Computed values

| crystal | symmetry | theory | bulk modulus [GPa] |
|---|---|---|---|
| Na8Ag3 | R-3m | r2SCAN+rVV10 | 17 |
| NiNaIO6 | P312, #149 | r2SCAN+U | 70 |
| TbFe4C | P6/mmm | r2SCAN | 155 |
| LaIrGeO | P4/nmm | r2SCAN | 101 |
| CrNiTe4 | C2/m, #12 | r2SCAN | 30 |
| pyrochlore Nb2Cd2O7 | - | r2SCAN | 165 |
| CrZnF5 | C2/c, #15 | r2SCAN+U | 63 |
| Heusler AlNbRu2 | - | r2SCAN | 249 |